At the r²SCAN+rVV10//rev-vdW-DF2 level, the reaction SiBr2N(CH3)2* → SiBrN(CH3)2* + Br* on Si-terminated hexagonal MoSi2(10-11) (remark: not checked against measurements; the surface itself rearranges) shows an energy change of the surface reaction, each species adsorbed on its own of -0.89 eV. At the rev-vdW-DF2//r²SCAN+rVV10 level, the reaction Ru(dmbd)(CO)3 → Ru(dmbd)(CO)2* + CO* (Ru(dmbd)(CO)3 = tricarbonyl(2,3-dimethylbutadiene)ruthenium) on W(110) (clean surface) (1.13 nm² cell) (remark: not checked against measurements) shows a ΔE_rxn (separated reactants → adsorbed products) of -4.82 eV. At the r²SCAN+rVV10 level, the reaction toluidine → C7H8N* + H* (by C-H scission; toluidine = p-toluidine) on Mo(110) (clean surface) (1.12 nm² cell) (remark: not checked against measurements) shows a reaction energy before product desorption, relative to the separated reactants, with the surface annealed of -4.35 eV. At the ωB97M-V//r²SCAN+rVV10 level, the reaction O-H* + HfCl4 → O-HfCl3* + HCl at a full inhibitor layer of benzenethiol (bound by PhSH + OH* → C6H5S* + H2O; 4.2 per nm²) on amorphous HfO2 surface bearing 6.7 OH groups per nm² (1.19 nm² cell) (remark: not checked against measurements; one patch of a glass that a learned potential made; other bonds change too) shows a ΔE_rxn (separated reactants → separated products) of 0.21 eV. At the optB88-vdW//rev-vdW-DF2 level, the reaction cyclo[C(C(C)(CH3))CCHC(CH3)(O)CHCH]* → cyclo[C(C(C)(CH2))CCHC(CH3)(O)CHCH]* + H* on Ru(10-11) (remark: not checked against measurements) shows an energy change of the surface reaction, each species adsorbed on its own of -0.07 eV. According to optB88-vdW//rev-vdW-DF2, the surface reaction CH2NC_ads → CHNC_ads + H_ads on CoSi(100), Co/Si termination (remark: not checked against measurements) has an energy change of the surface reaction, each species adsorbed on its own of 0.36 eV. At the rev-vdW-DF2 level, the reaction of adsorbed N,N'-dimethylacetamidinate with adsorbed N2H4 to give adsorbed N,N'-dimethylacetamidine and adsorbed NH2NH on Ir(111) (HMe-amd: N,N'-dimethylacetamidine, Me-amd: N,N'-dimethylacetamidinate) (remark: not checked against measurements) shows an energy change of the surface reaction, each species adsorbed on its own of -0.19 eV. According to r²SCAN+rVV10//rev-vdW-DF2, N2H4* → 2 NH2* on Rh(211) (remark: not checked against measurements; the slab's lower magnetic state isn't used) has an energy change of the surface reaction, each species adsorbed on its own of -2.23 eV. According to optB88-vdW//rev-vdW-DF2, the reaction iPr-amd* → CH3CH(CH2)NC(CH3)NCH(CH3)CH3* + H* on Al/Ni-terminated NiAl(110) (iPr-amd: N,N'-diisopropylacetamidinate) (remark: not checked against measurements) has an energy change of the surface reaction, each species adsorbed on its own of 0.50 eV. According to rev-vdW-DF2//r²SCAN+rVV10, the reaction Hacac → acac* + H* (by O-H scission; Hacac = acetylacetone (enol)) on OH-terminated wz-CoO(0001), 5.7 bridge-bonded OH per nm², a model for cobalt's native oxide (1.40 nm² cell) (remark: not checked against measurements; this method nearly closes the oxide's gap) has a ΔE_rxn (separated reactants → adsorbed products) of -1.50 eV. According to rev-vdW-DF2, the reaction Ti(CH3)Cl* → Ti(CH3)* + Cl* on Al-terminated Al3Ti(110) (remark: this method puts whole depositions too far uphill) has an energy change of the surface reaction, each species adsorbed on its own of 0.88 eV. According to HSE06-D3(BJ)//r²SCAN+rVV10, the reaction [C3H4F3S]* + MoCl5 → Cl* + [C3H4F3S]MoCl4 at a full inhibitor layer of CF3C2H4SH (bound by CF3C2H4SH + OH* → C3H4SF3* + H2O; 2.7 per nm²), less one molecule per cell, on amorphous Al2O3 surface bearing 7.2 OH groups per nm² (1.11 nm² cell) (remark: not checked against measurements; one patch of a glass that a learned potential made; the slab has a lower form) has a ΔE_rxn (separated reactants → separated products) of -0.67 eV. According to rev-vdW-DF2//r²SCAN+rVV10, the reaction Mo(NMe2)4 → Mo(NMe2)3* + NMe2* (opening one of the surface's Si-Si bonds; Mo(NMe2)4 = tetrakis(dimethylamido)molybdenum) on H-terminated Si(100)-(2×1), one H per surface dimer atom (1.18 nm² cell) (remark: not checked against measurements) has a ΔE_rxn (separated reactants → adsorbed products) of -0.44 eV. According to RPBE//rev-vdW-DF2, the reaction Ti(N(CH3)2)(Cp)* → Ti(N(CH3)2)* + (Cp)* on Si-terminated C54-TiSi2(111) (remark: this method puts whole depositions too far uphill; the surface itself rearranges) has an energy change of the surface reaction, each species adsorbed on its own of 0.57 eV. According to r²SCAN+rVV10, the etch step (*Ge)GeF3 + HF(g) → *GeH + GeF4(g) (HF breaking the last Ge-Ge back bond; once the site has reacted with 2 HF) on Ge(111), with one H on each top Ge atom (1.25 nm² cell) (remark: not checked against measurements; may include the relief of strain in an etched pit; other bonds change too) has an energy of the adsorbed products relative to the separated reactants of 1.02 eV. At the rev-vdW-DF2//r²SCAN+rVV10 level, the reaction RuO4 → RuO3* + O* at a full inhibitor layer of pyrrole (bound by pyrrole → C4H4N* + ½ H2; 3.9 per nm²), less one molecule per cell, on bare TiN(100) (1.78 nm² cell) (remark: not checked against measurements; other bonds change too; the inhibitors move aside, over an unknown barrier) shows a ΔE_rxn (separated reactants → adsorbed products) of -6.49 eV. According to rev-vdW-DF2 on r²SCAN+rVV10 geometries, the reaction Si-N + HF → Si-F + H-N of one molecule with one Si-N bond in a-SiN:H with 20 at.% H (Si44N62H26 model) (at one 1.79 Å bond picked for a low transition state, with the attacked Si bonded to 1 H and 3 N, and the leaving N to 1 H and 2 Si at angles of 109° and 136° to the bond) (remark: the same calculation in r2SCAN+rVV10 missed its lab check on reaction energies; the glass is a bond-switching model; the molecule falls apart with no barrier) has a ΔE_rxn (vs. free molecule + empty glass, negative = favourable) of -1.43 eV. At the r²SCAN+rVV10 level, the reaction O-Ru(EtCp)* + O3 → O-Ru(EtCpO3)* (oxidant's insertion; following O-H* + Ru(EtCp)(dmpd) → O-Ru(EtCp)* + Hdmpd; the grafted Ru is bonded to one O and one OH of the surface; dmpd = 2,4-dimethylpentadienyl) on silanol-terminated SiO2(101) in the α-cristobalite structure, α_OH = 4.9 OH/nm² (single silanols only) (1.63 nm² cell) (remark: not checked against measurements) shows an energy of the product relative to the separated reactants of -1.41 eV. At the ωB97M-V//r²SCAN+rVV10 level, the reaction O-Zr(NMe2)3* + O3 → O-Zr(NMe2)2(NMeCH2-OOOH)* (oxidant's insertion; following O-H* + Zr(NMe2)4 → O-Zr(NMe2)3* + HNMe2; the grafted Zr is bonded to two O of the surface) on hydroxylated m-ZrO2(-111) with 4.5 bridging OH groups per nm² (1.33 nm² cell) (remark: not checked against measurements) shows an energy of the product relative to the separated reactants of -2.47 eV and a best-site reaction energy, separated reactants to product (best of the sites found) of -2.85 eV. At the RPBE//rev-vdW-DF2 level, the reaction HCO* → CO* + H* on Si-terminated TaSi2(10-12) (remark: not checked against measurements) shows an energy change of the surface reaction, each species adsorbed on its own of -0.46 eV. According to rev-vdW-DF2//r²SCAN+rVV10, the reaction O-H* + Hf(NMe2)4 → O-Hf(NMe2)3* + HNMe2 (Hf(NMe2)4 = tetrakis(dimethylamido)hafnium) at a full inhibitor layer of trimethoxy(propyl)silane (bound by Si(nPr)(OMe)3 + H* → SiC5H13O2* + CH4O; 2.0 per nm²), less one molecule per cell, on amorphous TiO2 with 4.1 OH per nm² (1.46 nm² cell) (remark: not checked against measurements; one patch of a glass that a learned potential made) has a ΔE_rxn (separated reactants → adsorbed products) of -2.00 eV and a ΔE_rxn (separated reactants → separated products) of -1.55 eV. According to optB88-vdW//rev-vdW-DF2, the reaction RuCl2* → RuCl* + Cl* on Ru/Si-terminated CsCl-type RuSi(110) (remark: this method puts whole depositions too far uphill) has an energy change of the surface reaction, each species adsorbed on its own of 0.55 eV. At the RPBE//rev-vdW-DF2 level, the surface reaction HI_ads → H_ads + I_ads on the Si termination of IrSi(011) (cell parameters b < a < c) (remark: not checked against measurements) shows an energy change of the surface reaction, each species adsorbed on its own of -1.46 eV. According to RPBE//rev-vdW-DF2, the cleavage of the acetylacetonate ligand from adsorbed Al(C2H5)2(acac) on Al/Sc-terminated Al3Sc(111) (both fragments remaining adsorbed) (acac: acetylacetonate) (remark: this method puts whole depositions too far uphill) has an energy change of the surface reaction, each species adsorbed on its own of -0.67 eV.